HSE run on dangling bond of N3≡Si• type near the GaN(1-100)/Si3N4 interface, 4.5 Å into the amorphous Si3N4 from interface 1, total charge 0, reaction: Si• + H2 → Si-H + H (remark: one path at one site in one model; the released atom ends up bonded, not free; not checked against measurements) finished: IS energy referenced to the separated reactants, neutral dangling bond and gas-phase H2 = 0.57 eV, saddle-point energy relative to the neutral dangling bond and H2 at infinite separation = 1.07 eV
HISS run on Ge dangling bond with three Ge back-bonds in the near-interface region of Ge(110) covered by GeO2, 0.8 Å into the Ge from interface 2, total charge 0, reaction: Ge• + H2 → Ge-H + H (remark: one path at one site in one model; the released atom ends up bonded, not free; not checked against measurements) finished: IS energy referenced to the separated reactants, neutral dangling bond and gas-phase H2 = 0.30 eV, saddle-point energy relative to the neutral dangling bond and H2 at infinite separation = 1.58 eV, final-state energy on the reaction path, measured from the unreacted neutral dangling bond and isolated H2 = 0.66 eV
HSE run on Si(110) with a SiO2 interlayer beneath HfO2, Si dangling bond (backed by three Si, a centre of the Pb family) near the interface, 0.6 Å into the Si from interface 4, the lower (110) face of Si against SiO2, total charge 0, reaction: Si• + H2 → Si-H + H (remark: one path at one site in one model; the released atom ends up bonded, not free; this method missed its lab check) finished: IS energy referenced to the separated reactants, neutral dangling bond and gas-phase H2 = 0.07 eV, saddle-point energy relative to the neutral dangling bond and H2 at infinite separation = 1.02 eV, final-state energy on the reaction path, measured from the unreacted neutral dangling bond and isolated H2 = 0.08 eV